Calculated properties

Within detailed balance with unit sticking on RPBE//rev-vdW-DF2, CH2CCH2 adsorbed on Ir(211) (remark: the same calculation in rev-vdW-DF2 missed its lab check on binding energies) is found to have a log₁₀ of the desorption rate coefficient in s⁻¹ at 200 °C of -3.3, a log₁₀ of the desorption rate coefficient in s⁻¹ at 300 °C of 0.4 and a log₁₀ of the desorption rate coefficient in s⁻¹ at 400 °C of 2.9.

Within optB86b-vdW, parallel bilayer MoS$_{2}$ on the sliding pathway with initial state AbA BcB and final state AbA CaC (under a vertical pressure of 0.5 GPa, sites lettered from the bottom, anions in capitals) (remark: not checked against measurements) is found to have a lattice constant (fixed at the monolayer value) of 3.161 Å, a change in the electrostatic potential step (top vacuum minus bottom vacuum) of 135.2 mV, a magnitude of ΔP_2D/2 on switching (out-of-plane dipole per unit area) of 0.599 pC/m, a 2D elastic coefficient C11 for an individual layer of 138.8 N/m and a 2D elastic coefficient C12 for an individual layer of 32.5 N/m.

An H atom (neighbours In at 2.00 Å (which has 4 O), In at 2.01 Å (5 O), In at 2.32 Å (4 O); nearest O at 2.64 and 2.70 Å) at interstitial H (charge -1; as H on metal; nearest metals In at 2.0 Å, In at 2.0 Å, In at 2.3 Å, Zn at 3.0 Å and Zn at 3.0 Å) in a-InGaZnO (In:Ga:Zn = 4:2:3) was studied in HSE06 on r²SCAN geometries (remark: such values missed their lab check, which had only other elements; a learned potential made the glass; usually not the lowest form at this charge; includes a lasting rearrangement of the glass), where its C_Q (e²qQ/h) of ²H equals 0.040 MHz and its asymmetry parameter η of the electric field gradient tensor equals 0.62.

The reaction SiH4 → SiH3* + H* on a-Al$_{2}$O$_{3}$ with an OH site density of 7.2 sites/nm² (1.11 nm² cell, gas at 10 Pa) was studied in transition-state theory on optB88-vdW//r²SCAN+rVV10 (remark: r2SCAN+rVV10 missed its lab check on sticking probabilities; includes a surface proton's move; one patch of a glass that a learned potential made; the product can fall back, so it assumes a further step that takes 1 s; the slab has a lower form; with estimated vibrations), where its log10(net TOF / s⁻¹) at 150 °C, without competing reactions equals -17.1, its log10(net TOF / s⁻¹) at 250 °C, without competing reactions equals -16.5, its log10(net TOF / s⁻¹) at 350 °C, without competing reactions equals -16.1 and its log10(net TOF / s⁻¹) at 450 °C, without competing reactions equals -15.8.

Within LAK on r²SCAN geometries, an O atom (bonded to 2 In, 1 Ga and 1 Zn; 3.82 Å from the defect) at an O vacancy (charge 0; the missing O was bonded to 2 In, 1 Ga and 1 Zn; nearest metals In at 2.1 Å, Zn at 2.2 Å, In at 2.3 Å, Ga at 2.4 Å and Zn at 3.3 Å) in am-InGaZnO$_{4}$ (remark: such values missed their lab check; a learned potential made the glass) is found to have a ¹⁷O NMR quadrupolar coupling parameter C_Q of 1.46 MHz.

The reaction SiH2(g) + CH3* → CH2(SiH3)* (insertion in a surface bond) at a surface C atom at a step's edge on otherwise H-terminated 4H-SiC(0001) with bilayer steps (a neighbouring C bears H, 2.62 nm² cell) was studied in HSE06-D3(BJ)//r²SCAN+rVV10 (remark: not checked against measurements; a structure isn't fully relaxed), where its energy of the transition state above the separated reactants equals 0.36 eV.

Within r²SCAN+rVV10//rev-vdW-DF2, the reaction SiBr2Cl* → SiBrCl* + Br* on Si-terminated ZrSi2(021) (axes c < a < b) (remark: not checked against measurements) is found to have a ΔE of reaction with adsorbates at infinite separation of -0.87 eV.

Within rev-vdW-DF2, Hf(N(CH3)2)2 adsorbed on Si-terminated HfSi(210) (axes b < c < a) (remark: this method missed its lab check) is found to have a reaction energy to form it from solid hafnium and gaseous CH$_{4}$, NH$_{3}$ and H$_{2}$ of 1.32 eV.